InBPSb [R3m, rhombohedral], under 1.5 GPa pressure; PBEsol; lattice constant a: 3.877 Å; lattice constant c: 19.49 Å; density: 5.466 g/cm³; mean distance to the nearest neighbour: 2.178 Å; shortest distance from In to its first shell of neighbours: 2.471 Å; longest distance from In to its first shell of neighbours: 2.780 Å
ZrTaSiGe [Pmmm, orthorhombic]; PBE; lattice constant a: 3.780 Å; lattice constant b: 4.878 Å; lattice constant c: 7.622 Å; density: 8.812 g/cm³; mean distance to the nearest neighbour: 2.673 Å; shortest distance from Si to its first shell of neighbours: 2.658 Å
Sr4Fe6WO16 [Fmm2]; PBE+U; lattice constant a: 14.17 Å; lattice constant b: 14.22 Å; lattice constant c: 10.10 Å
GaAlAsSb [P3m1, trigonal], (0001) plane strained biaxially by -0.5%; PBE; lattice constant a: 4.211 Å; lattice constant c: 6.980 Å; density: 4.544 g/cm³; mean distance to the nearest neighbour: 2.544 Å; shortest distance from Sb to its first shell of neighbours: 2.632 Å; longest distance from Sb to its first shell of neighbours: 2.689 Å
CaGaN [P4/nmm], -1.6% biaxial strain in the (001) plane; PBEsol; lattice constant a: 3.482 Å; lattice constant c: 7.513 Å; density: 4.514 g/cm³; mean distance to the nearest neighbour: 2.036 Å; shortest distance from N to its first shell of neighbours: 1.847 Å; longest distance from N to its first shell of neighbours: 1.847 Å; vs experiment: unstrained CaGaN (Z phase, filled θ-CuTi type, P4/nmm): a = 3.57, c = 7.558 Å; unstrained CaGaN (phase not stated): density 4.29 g/cm³ (tetragonal)
In6Se5S, nanosheet; r2SCAN; lattice constant a: 4.010 Å; lattice constant b: 20.83 Å; mean distance to the nearest neighbour: 2.621 Å; height between the outermost atoms: 5.378 Å; shortest distance from S to its first shell of neighbours: 2.538 Å; longest distance from S to its first shell of neighbours: 2.550 Å
Au2CuSn3 [C2/m, monoclinic], (001) plane strained biaxially by +0.5%; PBE; lattice constant a: 13.31 Å; lattice constant b: 4.379 Å; lattice constant c: 9.226 Å; density: 10.05 g/cm³; mean distance to the nearest neighbour: 2.742 Å; shortest distance from Au to its first shell of neighbours: 2.654 Å
GeSiC2 [P-4m2, tetragonal], (001) plane strained biaxially by -2.25%; PBE; lattice constant a: 3.107 Å; lattice constant c: 4.552 Å; density: 4.715 g/cm³; mean distance to the nearest neighbour: 1.908 Å; shortest distance from Si to its first shell of neighbours: 1.889 Å; longest distance from Si to its first shell of neighbours: 1.889 Å
RuPtPdNi [Pmmm, orthorhombic]; PBEsol; lattice constant a: 3.762 Å; lattice constant b: 3.765 Å; lattice constant c: 3.778 Å; density: 14.31 g/cm³; mean distance to the nearest neighbour: 2.661 Å; shortest distance from Pt to its first shell of neighbours: 2.661 Å
TiSn2Se6 [C2/m, monoclinic], -1.5% uniaxial strain parallel to [010]; PBE+D3(BJ); lattice constant a: 13.44 Å; lattice constant b: 3.677 Å; lattice constant c: 8.858 Å; density: 5.876 g/cm³; mean distance to the nearest neighbour: 2.632 Å; shortest distance from Ti to its first shell of neighbours: 2.576 Å
CrFeNi2P2 [P-62m, hexagonal], (0001) plane strained biaxially by -1.5%; PBE; lattice constant a: 5.729 Å; lattice constant c: 7.009 Å; density: 7.180 g/cm³; mean distance to the nearest neighbour: 2.235 Å; shortest distance from Cr to its first shell of neighbours: 2.353 Å; longest distance from Cr to its first shell of neighbours: 2.715 Å
S [P3221, trigonal], under 1.5 GPa pressure; PBE+D3(BJ); lattice constant a: 4.092 Å; lattice constant c: 4.422 Å; density: 2.491 g/cm³; mean distance to the nearest neighbour: 2.080 Å; shortest distance from S to its first shell of neighbours: 2.080 Å; longest distance from S to its first shell of neighbours: 2.080 Å; vs experiment: S (α (orthorhombic), Fddd) at ambient pressure: density 2.086 g/cm³ (298 K)
Ta2WTiSi4 [Pmm2, orthorhombic]; r2SCAN; lattice constant a: 3.012 Å; lattice constant b: 7.881 Å; lattice constant c: 5.171 Å; density: 9.551 g/cm³; mean distance to the nearest neighbour: 2.591 Å
PtRu2GaAl2 [Cmmm, orthorhombic], under 7.5 GPa pressure; PBE; lattice constant a: 4.194 Å; lattice constant b: 12.55 Å; lattice constant c: 3.070 Å; density: 10.71 g/cm³; mean distance to the nearest neighbour: 2.562 Å; shortest distance from Ga to its first shell of neighbours: 2.550 Å
LiFeF4 [I41/amd, tetragonal], under 7.5 GPa pressure; PBE (remark: not the ground state); lattice constant a: 6.218 Å; lattice constant c: 6.538 Å; density: 3.647 g/cm³; mean distance to the nearest neighbour: 1.795 Å; shortest distance from F to its first shell of neighbours: 1.774 Å; longest distance from F to its first shell of neighbours: 1.900 Å
MoVS2Se2 [P3m1], -2.4% biaxial strain in the (0001) plane; PBE+D3(BJ); lattice constant a: 3.136 Å; lattice constant c: 12.28 Å; density: 5.858 g/cm³; mean distance to the nearest neighbour: 2.397 Å; shortest distance from Mo to its first shell of neighbours: 2.386 Å; longest distance from Mo to its first shell of neighbours: 2.512 Å